DFT results

| crystal | space group | case | functional | remark | result |
|---|---|---|---|---|---|
| rock-salt GeTe | Fm-3m | (100) surface, 6.0 Å film | RPBE | doubtful: it includes the strain energy of another functional's geometry | surface formation energy 0.0 J/m2 |
| I-Cu2WS4 | - | isolated sheet, 1-layer slab | PBE+D3(BJ) | - | computed smallest valence-to-conduction band gap at the same k-point 1.944 eV |
| Bi2Te3 | - | sheet | DFT (PBE) | - | a 4.429 angstrom; thickness excluding van der Waals radii 7.567 angstrom |
| alpha-quartz BeF2 | - | neutral Vac_F center, 27-atom host supercell, Be-rich regime | DFT (PBEsol) | doubtful: it includes the strain energy of another functional's geometry | formation energy 2.2 eV |
| Ti2Cl3Br3 | Cm | - | optB88-vdW | - | magnetization M 0.2 Bohr magnetons per atom |
| Co2CuAu3In6 | P2/m | - | SevenNet-0 (machine-learned potential) | - | formation energy per atom 0.0 eV per atom |
| naquite (FeSi) | - | (001) facet, thickness t = 6.6 Å | DFT (PBEsol) | - | vacuum work function 4.6 eV |
| MoCoSi | F-43m | (110) facet, thickness t = 9.7 Å | DFT (PBEsol) | - | surface formation energy 2.1 J/m2 |
| Fe2CoNi | P4/mmm | Au_Co center, dopant: Au, 25% | DFT (PBE) | - | density of electronic states g(E) within roughly 0.4 eV on either side of the Fermi level 0.879 states/eV per atom; spin polarization near the Fermi level -46.41 %; M_tot per cell 27.96 Bohr magnetons; maximum local spin moment 2.591 Bohr magnetons |
| ordered InP0.5Sb0.5 | P3m1 | (11-20) facet, thickness t = 4.4 Å | r2SCAN meta-GGA | doubtful: it includes the strain energy of another functional's geometry | surface formation energy 0.4 J/m2 |
| B2 NiAl | Pm-3m | (110) facet, thickness t = 8.2 Å | DFT (PBE) | - | surface formation energy 1.6 J/m2 |
| AuCu2Sn | Amm2 | neutral Vac_Sn center (site 2 of 2), supercell of 32 atoms | DFT (PBE) | - | average displacement of first-nearest-neighbor atoms away from the defect site -0.261 angstrom; maximum displacement of a host atom from its unrelaxed position 1.610 angstrom |
| AcH2 | Fm-3m | (111) facet, thickness t = 13.5 Å | DFT (PBEsol) | - | surface formation energy 0.7 J/m2 |
| InTe | Fm-3m | (110) facet, thickness t = 11.1 Å | DFT (PBE) | - | surface formation energy 0.3 J/m2 |
| LaYCl6 | P-6 | - | vdW-DF-cx | - | VRH shear modulus G 20.97 GPa; Young's modulus (Voigt–Reuss–Hill average) 53.93 GPa; frequency of the highest optical mode at Γ in the computed cell 266.1 cm^-1; Voigt-Reuss-Hill Poisson ratio ν_VRH 0.286; polycrystalline P-wave velocity 4.338 km/s; shear sound speed (polycrystalline) 2.374 km/s |
| MgCdSi2As4 | I-4 | - | DFT (PBEsol) | - | theoretical density 4.358 g/cm³; mean NN distance 2.425 angstrom; a 5.895 angstrom; c 10.80 angstrom; average bond length from Mg to its 4 closest atoms 2.602 angstrom; average bond length from Cd to its 4 closest atoms 2.635 angstrom |